With HSE06@PBE, we obtain for HgZn3S4 [P-4m2] (+2.4% biaxial strain in the (001) plane) a calculated minimum direct band gap of 2.264 eV.
Calculations on ordered W₀.₅Mo₀.₅N [#156] with MACE-MPA-0 (machine-learned potential) yield a lowest optical phonon frequency at Γ (imaginary shown as negative) of 82.77 cm-1.
Calculations on ordered LuIn₁.₅Al₁.₅ [#25] (on the lattice of Lu2In3Ga3) with WC (remark: doubtful) yield a N(E) within ~0.2 eV of E_F of 0.382 states/eV per atom.
Calculations on PdHfO₃ [#148] with PW91 yield a N(E) within ~0.2 eV of E_F of 1.082 states/eV per atom.
With DFT (PBE), we obtain for CdZn₅O₆ [#156] an average volume per atom of 13 Å3/atom.
Calculations on ordered Hf₀.₅Zr₀.₅Mo₂N₃ [#149] (+1% biaxial strain in the (0001) plane) with DFT (PBEsol) yield an average volume per atom of 11 Å3/atom.
Calculations on Pb2HfSnO6 [P4/mmm] with rSCAN yield a calculated band gap E_g of 2.9 eV.
With PET-OMAD-S (machine-learned potential), we obtain for YB₆ (yttrium hexaboride) [#221] an elastic constant C11 of 359.0 GPa, an elastic constant C12 of 75.96 GPa and an elastic constant C44 of -53.27 GPa.